Compound, Space group, Case, Method, Remark, Result, measured
orthorhombic Al2InAuPd2Ti3Li2, "Imm2, No. 44", -, B3LYP, -, calculated bandgap energy 1.38 eV, -
orthorhombic TiSc2O5, "Cmc2_1, No. 36", -, r2SCAN, -, ε(0) 18.6, -
orthorhombic InBa4O, "Cmcm, No. 63", -, optB86b-vdW, -, volume 36.0 Å³/atom, -
rhombohedral Re2WTi, "R-3m, No. 166", -, "r2SCAN, with independent particles", -, film extinction coefficient at 365 nm 3.06; refractive index n of the film at 365 nm 3.87, -
ScVO4, P2/c, -, r2SCAN, -, E_form -3.08 eV atom⁻¹, -
tetragonal AlBe2LiS4, "I-4, No. 82", temperature: 300, Boltzmann equation in r2SCAN, -, "orientation-averaged phonon thermal conductivity at 300 K from r²SCAN Boltzmann transport calculations 37.95 W/mK; lattice thermal conductivity along the least conductive direction at 300 K (r2SCAN) 35.2 W/mK; κL anisotropy (max/min) at 300 K from the r²SCAN phonon BTE 1.12; average phonon linewidth-to-frequency ratio at 300 K from the Boltzmann transport equation with r2SCAN 0.54 %; relative coherence contribution to the lattice thermal conductivity at 300 K (BTE, r2SCAN) 0.28 %", -
β′-MoO3, -, temperature: 300, Boltzmann equation in r2SCAN+U, -, "r2SCAN+U BTE lattice thermal conductivity κ_lat at 300 K, averaged over x, y and z 4.72 W/mK; minimum over directions of the lattice thermal conductivity κl at 300 K from Boltzmann transport using r2SCAN with a Hubbard U correction 3.09 W/mK; ratio of maximum to minimum directional lattice thermal conductivity at 300 K from the Boltzmann transport equation with r2SCAN+U 2.52; r2SCAN+U average phonon linewidth-to-frequency ratio at 300 K 2.4 %; r2SCAN+U coherence fraction κC/(κP + κC) at 300 K 17 %", -
tetragonal SnZnRu4V2(113) surface, "P4/mmm, No. 123", -, r2SCAN, -, E_vac − EF 4.42 eV, -
Li3Cu3In6Sn2S14, P1, -, HSE06, -, calculated bandgap energy 2.01 eV, -
CsCdP7, R3, -, r2SCANh, -, calculated lowest direct bandgap 2.29 eV; calculated SOC-corrected band gap 2.27 eV; density ρ 2.74 g cm⁻³; decomposition energy (negative if stable) 62 meV atom⁻¹, -
Sc3AsSe3, Pm-3m, -, r2SCAN, -, volume 22.6 Å³/atom, -
AsO2, Pnma, -, r2SCAN+rVV10, -, E_form -1.27 eV atom⁻¹, As2O4 (phase not stated): formation enthalpy = -800.1 kJ/mol (298 K)
orthorhombic Tc9Mo2Ta9, "Pmmm, No. 47", -, r2SCAN, -, E_form -0.50 eV atom⁻¹, -
orthorhombic FeCsF6(010) surface, "Cmmm, No. 65", -, r2SCAN+U, -, specific surface energy 0.09 J/m2, -
monoclinic FeB2P3O12, "C2, No. 5", temperature: 300, HSE06, -, "τ_4ph⁻¹/τ_tot⁻¹ for heat-carrying phonons at T = 300 K (HSE06, Boltzmann equation) 25.4 %; cutoff MFP giving half of the total lattice thermal conductivity at 300 K by the BTE with the HSE06 hybrid functional 24.3 nm", -
orthorhombic AlY2LiB8(122) surface, "Amm2, No. 38", -, PBEsol, -, specific surface energy 2.15 J/m2, -
orthorhombic La2SiAs, "Cmcm, No. 63", -, r2SCAN+rVV10, -, volume 28.1 Å³/atom, -
WB6C6N6, R-3, -, r2SCAN, -, E_form -0.52 eV atom⁻¹, -
CeCmO4, P21/m, -, Boltzmann equation in r2SCAN, without scattering by electrons or spins, "κL anisotropy (max/min) at 300 K from the r²SCAN phonon BTE 1.75; lattice thermal conductivity along the least conductive direction at 300 K (BTE, r2SCAN) 2.22 W/mK; isotropic average of the lattice thermal conductivity at 300 K at the r2SCAN level 2.9 W/mK", -
CsLiBe2I3Br3, P1, -, "r2SCAN, static, by perturbation theory", -, d_powder(ω = 0) 1.95 pm/V; static-limit second-order nonlinear coefficient d for identical polarisations at the optimum orientation 3.92 pm/V, -
hexagonal SnAg3, "P6_3/mmc, No. 194", -, r2SCAN, -, E_form 0.02 eV atom⁻¹, "SnAg3 (ε, Pmmn): formation enthalpy = -16.7 kJ/mol (298 K, nominal composition Ag0.744Sn0.256, tin solution calorimetry)"
monoclinic AuAg2Ge2Si3P6, "Cm, No. 8", -, r2SCAN's bands fitted to HSE06's (with spin-orbit coupling), -, HSE06+SOC band gap of the bands used 0.78 eV, -
hexagonal TaN, "P-62m, No. 189", -, r2SCAN, -, total magnetic moment per atom 0.00 Bohr magnetons per atom, -
WSi2O7, Pa-3, -, r2SCAN, -, volume 14.2 Å³/atom, -